Crystal  Space group  System  Method  Remark  Result
trigonal manganese gallium silicide (Mn2Ga2Si)  P-3m1  (10-10) facet, 10.4 Å thick layer  PBEsol  -  calculated VBM–CBM gap 0.00 eV
cubic Y3Al intermetallic  Pm-3m  (311) facet, 8.5 Å thick layer  HSE12s  -  density of states N(E) averaged over approximately EF ± 0.2 eV 1.067 states/eV per atom
tetragonal LaAu5Ga2Sn intermetallic  P4/mmm  Zn dopant on a Ga site, 1-in-8 replacement  r2SCAN+SOC  -  substitutional energy 0.27 eV
inverse perovskite InNTi3  -  Ge dopant on an In site, 1-in-8 replacement  HSE06  -  calculated energy gap between occupied and unoccupied states 0.000 eV
triclinic ClLuMoO4 (001)  P-1  13.0 Å thick layer  LDA  -  conduction band minimum below the vacuum level 5.69 eV
orthorhombic copper cobalt nickel sulfide (CuCoNiS4)  Imma  neutral antisite Co on the Ni sublattice, relative to the pure elements, supercell of 28 atoms  LDA  doubtful: it includes the strain energy of another functional's geometry  formation energy E_f -0.39 eV
Ir7In  Fm-3m  neutral Ir-on-In antisite, 32-atom cell, In-rich  SG4  doubtful  formation energy E_f -0.28 eV
monoclinic AsClSe  C2/m  nanosheet, layer number N = 1  rVV10  -  me* 0.26 m_0
monoclinic Ba2GeTe4  P21/m  -  r2SCAN  -  density 5.234 g/cc; mean nearest-neighbor separation 2.849 angstrom; cell parameter a 7.748 angstrom; lattice parameter b 7.704 angstrom; unit-cell parameter c 9.601 angstrom; cell angle beta (conventional cell) 108.3 deg
rhombohedral hafnium niobium nitride (Hf3NbN4)  R-3m  (11-20) facet, 6.3 Å thick layer  HISS  -  density of states N(E) averaged over approximately EF ± 0.2 eV 0.286 states/eV per atom
tetragonal Br4I2PdRb2  I4/mmm  -  HSE06  -  calculated widest band gap in the vicinity of the Fermi level 1.341 eV; calculated energy gap between occupied and unoccupied states 1.341 eV
monoclinic MgCoGa2 intermetallic  P21/c  (010) facet, 10.7 Å thick layer  HISS  -  calculated VBM–CBM gap 0.00 eV